* C2H6Cd in #14, +4.5% [010]/[100] shear strain: HSE06+D3 mean distance to the closest neighbouring atom 1.207 Å, shortest center-to-vertex distance in the Cd coordination polyhedron 2.128 Å, first-shell Cd bond distance (max.) 2.137 Å
* MoRu in #166, lattice fixed to that of MoAg: r2SCAN mean distance to the closest neighbouring atom 2.754 Å, mean Ru-site bond distance (CN = 12) 2.849 Å
* VCo2Pb in #139, lattice fixed to that of VCo2Ge: PBEsol mean distance to the closest neighbouring atom 2.465 Å, mean Pb-site bond distance (CN = 8) 2.465 Å
* rhombohedral BiFeO3 in R3c, +2.25% shear strain between [1-100] and [0001]: r2SCAN mean distance to the closest neighbouring atom 2.009 Å, shortest center-to-vertex distance in the Fe coordination polyhedron 1.942 Å, first-shell Fe bond distance (max.) 2.159 Å
* In4GeBi2Te in #121, lattice fixed to that of In4GeSb2Te: r2SCAN mean distance to the closest neighbouring atom 2.706 Å, mean Bi-site bond distance (CN = 4) 2.857 Å
* Sc2Cu2Al in P4/mbm, on the lattice of Sc2Cu2In: r2SCAN mean distance to the closest neighbouring atom 2.676 Å, mean Al-site bond distance (CN = 14) 3.128 Å
* Li2SnGeS4 in #8, (100)-plane biaxial strain: -1.5%, cell clamped out of plane: HSE06 mean distance to the closest neighbouring atom 2.318 Å, shortest center-to-vertex distance in the Li coordination polyhedron 2.434 Å, first-shell Li bond distance (max.) 2.458 Å
* InGaSc5Sb7 in #160, lattice fixed to that of InGaAl5Sb7: r2SCAN mean distance to the closest neighbouring atom 2.679 Å, mean Sc-site bond distance (CN = 4) 2.709 Å
* perfluoropentacene (C22F14) in #14, (010)-plane biaxial strain: -3%, cell clamped out of plane: HSE06+D3 mean distance to the closest neighbouring atom 1.344 Å, shortest center-to-vertex distance in the F coordination polyhedron 1.323 Å, first-shell F bond distance (max.) 1.337 Å
* copper germanium selenide (Cu2GeSe3) in #8, lattice fixed to that of Cu2GeS3: PBEsol mean distance to the closest neighbouring atom 2.302 Å, mean Se-site bond distance (CN = 4) 2.399 Å
* L12 TiRh3, (110)-plane biaxial strain: +3.6%, cell clamped out of plane: r2SCAN mean distance to the closest neighbouring atom 2.705 Å, shortest center-to-vertex distance in the Ti coordination polyhedron 2.705 Å, first-shell Ti bond distance (max.) 2.802 Å
* CoNi4Si10 in #12, under uniaxial strain of -3% in the [001] direction, other dimensions fixed: r2SCAN mean distance to the closest neighbouring atom 2.267 Å, shortest center-to-vertex distance in the Ni coordination polyhedron 2.263 Å, first-shell Ni bond distance (max.) 2.326 Å
* VCo2 in #71, lattice fixed to that of VPt2: PBEsol (remark: doubtful) mean distance to the closest neighbouring atom 2.672 Å, mean Co-site bond distance (CN = 12) 2.713 Å
* Mo4IrRhCu2 in P4/mmm, -4.5% biaxial strain in the (001) plane, other dimensions held: r2SCAN mean distance to the closest neighbouring atom 2.509 Å, shortest center-to-vertex distance in the Rh coordination polyhedron 2.509 Å, first-shell Rh bond distance (max.) 2.705 Å
* Rh8Ag in #139, lattice fixed to that of Pt8Ag: r2SCAN mean distance to the closest neighbouring atom 2.655 Å, mean Rh-site bond distance (CN = 10) 2.741 Å
* LaMn2SiN in #63, under uniaxial strain of +1.5% in the [100] direction, other dimensions fixed: r2SCAN mean distance to the closest neighbouring atom 2.204 Å, shortest center-to-vertex distance in the N coordination polyhedron 1.924 Å, first-shell N bond distance (max.) 1.924 Å
* BaLi4Sb2 in R-3m, +4.5% shear strain between [0001] and [11-20]: r2SCAN mean distance to the closest neighbouring atom 2.899 Å, shortest center-to-vertex distance in the Li coordination polyhedron 2.765 Å, first-shell Li bond distance (max.) 3.252 Å
* Rb3TaSeTe3 in #160, lattice fixed to that of K3TaSeTe3: PBEsol mean distance to the closest neighbouring atom 2.784 Å, mean Rb-site bond distance (CN = 5) 3.466 Å
* CsUZrTe5 in #51, +2.25% [001]/[010] shear strain: PBEsol mean distance to the closest neighbouring atom 3.074 Å, shortest center-to-vertex distance in the Zr coordination polyhedron 2.890 Å, first-shell Zr bond distance (max.) 3.099 Å
* Ca2Ti2O5 in P4/mmm, on the lattice of Sr2Ti2O5: r2SCAN mean distance to the closest neighbouring atom 2.127 Å, Ca-site bond distance averaged over the first neighbor shell 2.745 Å
* ZrTiTa2Nb4Ge4 in #25, lattice fixed to that of ZrTiTa2V4Ge4: r2SCAN mean distance to the closest neighbouring atom 2.562 Å, mean Nb-site bond distance (CN = 8) 2.612 Å
* Ga2P2SnO8 in P-3, on the lattice of In2P2SnO8: r2SCAN+rVV10 mean distance to the closest neighbouring atom 1.763 Å, mean Ga-site bond distance (CN = 10) 2.970 Å
* Mn2Ga2S5 in #194, lattice fixed to that of Co2Ga2S5: r2SCAN+rVV10 mean distance to the closest neighbouring atom 2.282 Å, mean Mn-site bond distance (CN = 7) 2.556 Å
* Cd2AuZn3 in #166, (0001)-plane biaxial strain: +2%, cell clamped out of plane: r2SCAN mean distance to the closest neighbouring atom 2.766 Å, shortest center-to-vertex distance in the Cd coordination polyhedron 3.061 Å, first-shell Cd bond distance (max.) 3.306 Å